Computed values

According to DFT-HSE06, Nb-site W in triclinic KLi4NbO5 (#2) (1 in 4) has a calculated width of the largest electronic gap close to EF of 3.428 eV, a calculated occupied-unoccupied gap of 1.764 eV, a total spin magnetic moment of the cell of 1 Bohr magnetons and a max. atomic spin moment ms of 0.400 Bohr magnetons.

According to PET-OMAD-S+D3(BJ) (machine-learned potential), rhombohedral InGaSe2 (#160) has a minimum optical phonon frequency ω_min at the Γ point (imaginary modes negative) of 40.60 cm-1.

At the r²SCAN+D3(BJ) level, a neutral Si-on-C antisite defect in tetragonal Ge2SiC (#115) (32-atom cell, from the pure elements) (remark: doubtful: it includes the strain energy of another functional's geometry) shows an energy of formation of -1.7 eV.

According to DFT-PBEsol, monoclinic Sn3SiO8 (#10) has an average distance from Sn to its 6 nearest neighbors of 2.050 Å.

At the DFT-PBE level, the (100) surface of HfTiO4 (P-421m) (9.5 Å film) shows a CBM depth below vacuum of 4.6 eV.

According to MACE-MPA-0+D3(BJ) (machine-learned potential), rhombohedral LaBiScAlO6 (#146) has a bulk modulus K of 145 GPa.

At the GFN1-xTB (tight binding) level, a neutral Ti-on-Mo antisite (site 1 of 2) in TiMo2ReS8 (Pmm2) (24-atom cell) (remark: doubtful: it relaxed to a cell whose proportions differ from the given one's by over 8%) shows a N(E) within ~0.4 eV of EF of 0.500 states/eV per atom.

At the DFT-PBEsol level, a neutral N-site vacancy (next to 6 Hf) in trigonal HfZrN2 (#164) (32-atom cell, from the pure elements) shows an energy of formation of 3.8 eV.